Calculated properties

Zn-W co-doped wurtzite GaN with 25% Zn and 8.33% W on the cation sites, stress-free, one quasi-random Ga32Zn12W4N48 cell, uniform polarization reversal through the layered hexagonal structure
functional: r²SCAN
remark: not checked against measurements; an electronic state is unsure; a structure has almost no gap, so the k-mesh may be too coarse
ΔEsw (switching barrier): 347.5 meV per formula unit
energy of the switched state relative to the initial state, with the dopant sites unchanged: 14.8 meV per formula unit

Si₃H₈ on Si-terminated tetragonal WSi₂(112) with 12.9 preadsorbed O atoms per nm², 1.24 nm² cell
functional: rev-vdW-DF2
remark: the surface itself rearranges; it may split as it lands; may include a further rebuilding of the surface
longest Si–H bond in the adsorbed species: 1.54 Å
r(Si–Si) within the adsorbate: 2.35 Å